| crystal | space group | system | functional | remark | result |
|---|---|---|---|---|---|
| aqueous reaction HF + H16GeSi9 (SMILES [SiH2]1[SiH]2[SiH2][SiH]3[SiH2][SiH]1[SiH2][GeH]([SiH2]2)[SiH2]3) → H17FGeSi9 (SMILES [F][GeH]1[SiH2][SiH]2[SiH2][SiH]([SiH3])[SiH2][SiH]([SiH2]2)[SiH2]1) | - | non-ionized species at 1 mol·L⁻¹ in pure water, solvent not modeled explicitly | LC-ωPBE-D3(BJ)/SMD//B3LYP-D4 | checked against only a few measurements; the continuum hydrates HF too weakly | Gibbs free energy change for the reaction at 25 °C 21.3 kJ/mol |
| hydrogenated amorphous SiC with 42 atomic percent hydrogen (simulated as Si40C44H60) | - | reaction Si-CH3 + HCl → Si-Cl + CH4 of one molecule with one Si-CH3 bond, at one 1.89 Å bond picked for a low product, with the attacked Si bonded to 4 C, and the leaving C to 3 H and 1 Si at angles of 104°, 109° and 122° to the bond | r2SCAN on r2SCAN+rVV10 geometries | not checked against measurements; the glass is a bond-switching model | energy of the pre-reaction complex relative to the gas-phase molecule and the bare glass -0.06 eV |
| near-interface oxygen vacancy in a-Al2O3/a-In3GaZn2O8 | - | 5.1 Å into the amorphous Al2O3 from interface 2, total charge 0, reaction: the O vacancy + H2 → 2 H on its cations | r²SCAN | one path at one site in one model; not checked against measurements | energy of the initial state with respect to the neutral site plus free H2 0.74 eV; energy of the transition state with respect to the neutral site plus free H2 1.65 eV; formation energy of the final state from the neutral site and gas-phase H2 0.05 eV |
| Si(100)-(2×1), with one H on each dimer atom | - | etch step (*Ge)2(*SiH)SiH + H2O2(g) → (*Ge)2SiH(OH) + *SiH(OH) (H2O2 breaking the Si-Si dimer bond; Ge in place of two of the site's Si neighbours), 1.18 nm² cell | RPBE//r2SCAN+rVV10 | r2SCAN+rVV10 missed its lab check on barriers; a higher saddle may lie on the way; a lower path may exist; its electronic state is in doubt; other bonds change too; the etchant has already bound at the start; the saddle covers only part of the step; the saddle may be that of another motion | E_a,rev 5.06 eV |
| Al solute at the (11-21)[1-100] symmetrical tilt grain boundary in hcp Ru | - | substitutional at a Ru site 0.7 Å from the GB plane, one solute per 0.84 nm² | r²SCAN | this method missed its lab check | segregation energy relative to a substitutional site in bulk Ru (negative = favorable segregation) -0.57 eV |
| amorphous InGaZnO4 generated with a cooling rate of 3 K/ps | - | In atom (neighbours O at 2.15, 2.16, 2.19, 2.19, 2.26 and 2.35 Å; nearest metal In at 3.30 Å; 4.85 Å from the defect) at an O vacancy (charge +1; the missing O was bonded to 1 In, 1 Ga and 2 Zn; nearest metals In at 1.7 Å, Ga at 2.0 Å, Zn at 2.3 Å, Zn at 2.6 Å and Ga at 3.5 Å) | HSE06 on r2SCAN geometries | not checked against measurements; a learned potential made the glass; this method's Ga and In couplings were 30 to 70% too small in two measured radicals; the isotropic part lacks core polarization; this form is never the stable one in HSE06 | isotropic ¹¹⁵In HFCC 55.6 MHz; ¹¹⁵In hyperfine interaction along the principal axis of weakest coupling 54.9 MHz; principal ¹¹⁵In hyperfine coupling constant of intermediate magnitude 55.0 MHz; ¹¹⁵In hyperfine coupling tensor principal component (largest in magnitude) 56.9 MHz |
| hafnium zirconium oxide (HfZrO4) | Pc | point defect Va_Zr, polar orthorhombic phase, Hf and Zr in alternate (001) planes, charge -3, spin 1/2, about C1 symmetry, nucleus: Hf with 7 O at 2.01 to 2.31 Å, 4.17 Å from the atom with the most spin | HSE | this charge is never the stable one; the isotropic part lacks core polarization | hafnium-177 hyperfine interaction tensor eigenvalue closest to zero 14.5 MHz; ¹⁷⁷Hf A-tensor eigenvalue of intermediate magnitude 14.7 MHz; largest-magnitude principal value of the ¹⁷⁷Hf hyperfine tensor 23.7 MHz |
| F2 adsorbed on bare NiSi(010), in the setting Pnma, whose b is the shortest axis | - | coverage 0.89 per nm², reacted: split into 2 × F (on Si), 1 F-F bond opened | vdW-DF2 | the thin slab distorts; the surface is metastable, as it has a lower form | shortest bond length between an F atom of the adsorbate and an Si atom of the surface 1.64 Å |
| NH2N(a) → NH2(a) + N(a) on the Rh(111) facet | - | - | optB88-vdW//rev-vdW-DF2 | not checked against measurements | reaction energy relative to isolated adsorbed species, without coadsorbate interactions -1.05 eV |
| the reaction AlBr2I* → AlBrI* + Br* on Al-terminated Al3Ti(110) | - | - | rev-vdW-DF2 | this method puts whole depositions too far uphill | reaction energy relative to isolated adsorbed species, without coadsorbate interactions 0.05 eV |
| amorphous Si3N4 with 4.3 NH2 and 4.3 NH per nm² | - | 3-hexyne adsorbed, 1.16 nm² cell | r2SCAN+rVV10 | one patch of a glass that a learned potential made; the slab has a lower form | dipole moment change per cell upon adsorption (positive end outward = positive) 0.05 e Å; ZPE correction to the adsorption energy 0.02 eV; ΔS_ads^harm at 250 °C, 1 bar -167 J/(mol K) |
| Pca2₁ HfO2 with 12.5% Cr on cation sites, compensated by vacancies on 3.12% of O sites | - | no applied stress, one SQS realization with cell contents Hf28Cr4O62 | LDA | not checked against measurements | unit-cell edge length a 5.151 Å; b 4.947 Å; c-axis lattice parameter 4.993 Å |
| sulfur atom replacing rhodium at the Σ3 [1-10](112) symmetric tilt grain boundary in RhAl of CsCl type | - | Rh-site substitution at the loosest site, GB area per solute 0.87 nm² | r²SCAN | not checked against measurements | solute segregation energy, referenced to a substitutional site in bulk RhAl (negative values favour segregation) -1.08 eV |
| cleavage of the Si(SiH3)F2–F bond in gas-phase Si(SiH3)F3 | - | - | r2SCAN-D4//ωB97X-D3(BJ) | not checked against measurements | 0 K bond dissociation energy 6.68 eV |
| a-In-Ga-O (cation ratio In:Ga = 1:1) | - | O atom (bonded to 3 In and 1 Ga at 1.82 to 2.41 Å), non-defective cell, melt-quench realization 3 | LAK on r2SCAN geometries | such values missed their lab check; a learned potential made the glass; the sign means little, as η is near 1 | ¹⁷O C_Q -2.34 MHz |
| Al | Fm-3m | Ge substituting for Al at an intrinsic stacking fault (ISF) on (111) | r2SCAN (VASP) | not checked against measurements | ΔE_seg (site adjacent to the fault plane, nearest position, negative = segregation favored) -0.070 eV |
| reaction Ti(N(CH3)2)2(C2H5)Cl* → Ti(N(CH3)2)2Cl* + C2H5* on Al-terminated γ-TiAl(110) | - | - | r2SCAN+rVV10//rev-vdW-DF2 | this method puts whole depositions too far uphill; the slab's lower magnetic state isn't used | reaction energy relative to isolated adsorbed species, without coadsorbate interactions 0.04 eV |
| solid Ru(C14H16) (C14H16 has SMILES CC(CCc1ccc[cH-]1)c1ccc[cH-]1) | - | molecular crystal, SG P21/c, 4 f.u./primitive cell, hypothetical packing modeled on the Fe analog | rev-vdW-DF2 | - | ρ_calc 1.739 g/cm³; unique-axis length 7.935 Å |
| H-covered, 2×2-reconstructed InP(001) surface | - | reaction In(CH3)3(g) + H* → In(CH3)2* + CH4(g) (exchange with a surface group; the molecule's C atom bonds to the surface group's H atom, and the rest of the molecule stays on the surface) at a surface P atom, one hydrogen atom per dimer, 1.39 nm² surface cell | transition-state theory on HSE06-D3(BJ)//r2SCAN+rVV10 | not checked against measurements | lg(r/s⁻¹) per free surface site, gas → TS, 1 Torr, 400 °C 0.7; lg(r/s⁻¹) per free surface site, gas → TS, 1 Torr, 550 °C 0.6; lg(r/s⁻¹) per free surface site, gas → TS, 1 Torr, 700 °C 0.6; log10 of the rate constant in s⁻¹ from the adsorbed state at 400 °C 4.6; log10 of the rate constant in s⁻¹ from the adsorbed state at 550 °C 6.0; log10 of the rate constant in s⁻¹ from the adsorbed state at 700 °C 6.9 |
| gaseous RuO2Cl2 | - | name: dichlorodioxoruthenium | ωB97M-V//ωB97X-D3(BJ) | - | O 2p contribution to the orbital occupied by the extra electron at the optimized anion geometry 47 %; Ru 4d contribution to the orbital occupied by the extra electron at the optimized anion geometry 46 %; Cl 3p contribution to the orbital occupied by the extra electron at the optimized anion geometry 5 %; root-mean-square orbital radius r_rms of the excess electron (relaxed anion) 1.5 Å |
| a-Ga-Zn-O (cation ratio Ga:Zn = 1:1) | - | O atom (bonded to 1 Ga and 3 Zn at 1.84 to 2.12 Å), non-defective cell, melt-quench realization 2 | r²SCAN | such values missed their lab check; a learned potential made the glass | ¹⁷O C_Q -3.80 MHz; η (EFG) 0.63 |
| Ta | Im-3m | point defect Mn_Ta | optB86b-vdW on r2SCAN geometries | not checked against measurements | solution energy of Mn relative to bulk Mn 0.05 eV |
| monoclinic HfO2 | P21/c | interstitial Ta, charge -2, spin 1/2, about C1 symmetry, nucleus: O with 4 Hf at 2.16 to 2.25 Å, 3.06 Å from the atom with the most spin | HSE | this charge is never the stable one | ¹⁷O isotropic hyperfine coupling constant -53.1 MHz; electron–nuclear dipolar coupling constant T for ¹⁷O (A∥ = A_iso + 2T) -8.27 MHz; nuclear quadrupole coupling constant of ¹⁷O -0.71 MHz; quadrupole asymmetry parameter 0.84; Voronoi spin population of the atom 0.092 electrons; local s-channel spin population (PAW-sphere projection) 0.006 electrons |
| crystalline YF3 | Pnma | etch reaction YF3(s) + 3 HCl(g) → YCl3(g) + 3 HF(g) | HSE06-D3(BJ)//r2SCAN+rVV10 | only r2SCAN+rVV10 has a lab check's verdict | overall reaction energy per removed atom 4.44 eV |